monoclinic HgS8Ti5 [C2/m]
functional: r²SCAN+rVV10
bulk elastic modulus: 63 GPa

NaGaTe2 [I-42d]
functional: r²SCAN
bulk elastic modulus: 24 GPa

orthorhombic Ba3RhZn2 [Pnma]
functional: r²SCAN
bulk elastic modulus: 16 GPa

triclinic N4SnSr4 [P-1]
functional: r²SCAN+rVV10
bulk elastic modulus: 77 GPa

hexagonal AsCr [P6_3/mmc]
functional: r²SCAN
bulk elastic modulus: 103 GPa

Zr3Ta2C5 [R-3m]
functional: r²SCAN
bulk elastic modulus: 273 GPa

orthorhombic Nd2PSi [Cmcm]
functional: r²SCAN+rVV10
bulk elastic modulus: 81 GPa

tetragonal AcClO [P4/nmm]
functional: r²SCAN
bulk elastic modulus: 71 GPa